Calculated properties

r2SCAN+rVV10 gives a zero-bias (short-circuit) wurtzite GaN(0001) capacitor with two LaO-terminated LaNiO3(001) contacts (8 cation planes thick, cubic perovskite LaNiO3 strained to fit the film, single domain, at the interface that the polarization points away from) (remark: not checked against measurements; an electrode reconstructed; an interface reacted) an areal density of contacts from the film's Ga to the electrode's O of 6.8 per nm², a shortest length of contacts from the film's Ga to the electrode's O of 1.93 Å, a mean length of contacts from the film's Ga to the electrode's O of 1.95 Å, an areal density of contacts from the film's N to the electrode's La of 16.0 per nm², a shortest length of contacts from the film's N to the electrode's La of 2.50 Å and a mean length of contacts from the film's N to the electrode's La of 2.76 Å.